GGA-PBEsol predicts that Pt11Ge6 (P-4m2) has a magnetic moment per atom of 0.00 μ_B/atom.
vdW-DF-cx predicts that Ge₂AsS₂ (C2/m, monoclinic) has a magnetic moment per atom of 0.00 μ_B/atom.
r²SCAN gives K3NaFe2O8 (C2/c) a magnetic moment per atom of 0.00 μ_B/atom.
r²SCAN predicts that SrNb₂Se₄ (Pmmn, orthorhombic) has a magnetic moment per atom of 0.00 μ_B/atom.
r²SCAN gives Sr₅Ca₃Nb₈Si₄O₂₈ (P1, triclinic) a magnetic moment per atom of 0.00 μ_B/atom.
r²SCAN gives Hf₂ZrC₂N (Immm, orthorhombic) a magnetic moment per atom of 0.00 μ_B/atom.
r²SCANh predicts that TiZn16Sn15As8P24 (P1) has a magnetic moment per atom of 0.00 μ_B/atom.
r²SCAN predicts that HfAl₂ (I4₁/amd, tetragonal) has a magnetic moment per atom of 0.00 μ_B/atom.
r²SCAN gives La₆Ga₂Ge (P-62m, hexagonal) a magnetic moment per atom of 0.43 μ_B/atom.
r²SCAN+rVV10 predicts that EuICl (Pmmn, orthorhombic) (remark: the magnetic order is undecided) has a magnetic moment per atom of 2.33 μ_B/atom.
GGA-PBEsol predicts that Li₆Sr₂HgO₆ (R-3, rhombohedral) has a magnetic moment per atom of 0.00 μ_B/atom.
r²SCAN gives Ag₂Ru₂O₇ (C2/c, monoclinic) a magnetic moment per atom of 0.00 μ_B/atom.
r²SCAN predicts that Cs6RbSiAs7S15 (P1) has a magnetic moment per atom of 0.00 μ_B/atom.
r²SCAN+D4 predicts that Ta₂Se (P4/nmm, tetragonal) has a magnetic moment per atom of 0.00 μ_B/atom.
r²SCAN predicts that TiNiPd (P4/nmm, tetragonal) has a magnetic moment per atom of 0.00 μ_B/atom.
HSEsol gives BaCN2 (R-3m) a magnetic moment per atom of 0.00 μ_B/atom.
r²SCAN gives Fe₃CuAl₄ (P4/mmm, tetragonal) (remark: the magnetic order is undecided) a magnetic moment per atom of 0.30 μ_B/atom.
r²SCAN gives Rb₃Sc₃Po₂Se₄ (C2/m, monoclinic) a magnetic moment per atom of 0.00 μ_B/atom.
r²SCAN+rVV10 predicts that Ba9Bi2S6 (P-31m) has a magnetic moment per atom of 0.00 μ_B/atom.
r²SCAN+rVV10 predicts that Sc₃ZrGaSi₂Te (Cmcm, orthorhombic) (remark: the magnetic order is undecided) has a magnetic moment per atom of 0.03 μ_B/atom.
HSE gives LaInN₂ (Pmc2₁, orthorhombic) a magnetic moment per atom of 0.00 μ_B/atom.
r²SCAN+rVV10 gives SrMgBiI (P-3m1) a magnetic moment per atom of 0.00 μ_B/atom.
r²SCAN predicts that RbLa₃Hf₄Sb₂Te₂O₂₄ (P-3, trigonal) has a magnetic moment per atom of 0.00 μ_B/atom.
r²SCAN+rVV10 gives Cu2MgSnS4 (I-42m) a magnetic moment per atom of 0.00 μ_B/atom.